Simulation summary

When a surface Hf atom (bonded to 6 O, and to Br of the adsorbate; 1.1 Å below the adsorbate-free surface's top heavy atom) beside intact adsorbed HBr on pristine monoclinic HfO2(-111) (at a coverage of 0.76/nm²) is calculated with r2SCAN ΔSCF on r2SCAN+rVV10 geometries (remark: its lab check passed, but had no case like this; at best metastable, as a reacted form is lower; less sure for a transition metal in a compound), the hafnium 4f7/2 core-electron binding energy shift (ΔCEBE) from the same level in the substrate is 0.28 eV, the Hf 4f7/2 XPS shift due to initial-state effects, measured from the substrate's own peak is 0.23 eV and the core-hole screening contribution to the Hf 4f7/2 BE shift relative to the substrate signal is 0.05 eV.